compound & symmetry & functional & relative mass increase Δm/m$_{0}$ for the first Mg uptake step [%] \\
\hline
OSc$_{4}$Zr & C2/m & r2SCAN meta-GGA & 8.5 \\